GGA-PBEsol gives YSc2In2N5 (No. 71) a bulk modulus of 188 GPa.
DFT-LDA gives GeSe2 (No. 43) a hole mass (harmonic mean over directions) of 2.962 m_e.
HSE06 hybrid DFT predicts that YAlN2 (11-20) (No. 166) (4.8-Å-thick slab) has a calculated band gap of 1.22 eV.
GGA-PBEsol gives Ni8Ag2Cu2SnSb3 (I4/mmm) a formation energy of -0.10 eV/atom.